{"formula": "rhombohedral LaCuO3(12-32) surface", "xc": "r²SCAN+U", "surface energy [J/m2]": 1.4}
{"formula": "Ti2AlSi3", "sg": "Amm2", "case": "(001) surface", "xc": "r²SCAN+rVV10", "surface energy [J/m2]": 1.9}
{"formula": "NaFe4As12(100) surface", "sg": "Im-3, No. 204", "xc": "r²SCAN", "surface energy [J/m2]": 0.9}
{"formula": "Ta5Re3", "sg": "P4/mmm", "case": "(104) surface", "xc": "r²SCAN", "surface energy [J/m2]": 3.2}
{"formula": "ZrAuIn(100) surface", "sg": "F-43m, No. 216", "xc": "r²SCAN", "surface energy [J/m2]": 1.7}
{"formula": "ScCr(BO3)2(2-1-16) surface", "sg": "R-3, No. 148", "xc": "r²SCAN", "surface energy [J/m2]": 1.3}
{"formula": "TbCu3S3(0001) surface", "sg": "R-3, No. 148", "xc": "r²SCAN", "surface energy [J/m2]": 0.4}
{"formula": "Sc2Cu5Ga3(010) surface", "sg": "Cmc21, No. 36", "xc": "r²SCAN", "surface energy [J/m2]": 1.6}
{"formula": "ordered Mg0.5Hg0.5F2(11-1) surface", "sg": "P21/c, No. 14", "xc": "r²SCAN", "surface energy [J/m2]": 0.5}
{"formula": "ordered Mg0.5Cd0.5SnP2(102) surface", "sg": "I-4, No. 82", "xc": "r²SCAN", "surface energy [J/m2]": 0.8}
{"formula": "CuAgZn2(211) surface", "sg": "Fm-3m, No. 225", "xc": "r²SCAN", "surface energy [J/m2]": 1.1}
{"formula": "InAsSe", "sg": "Pnma", "case": "(201) surface", "xc": "r²SCAN+rVV10", "remark": "may be polar", "surface energy [J/m2]": 0.6}